Simulation summary

At the r²SCAN level, Mn₂B (dimanganese boride) [Fddd, #70] (biaxially strained by +1.5% in the (100) plane) shows an electronic DOS in a window of about ±0.4 eV centered on the Fermi energy of 0.987 states/eV per atom, an energy relative to the unstrained structure of 8.224 meV per atom and an avg. in-plane stress (+ = tension) of 9.975 GPa.
At the PET-MAD-S 1.6 (machine-learned potential) level, CsZnP [P6̄m2, #187] shows a formation energy from the elements of -0.55 eV per atom.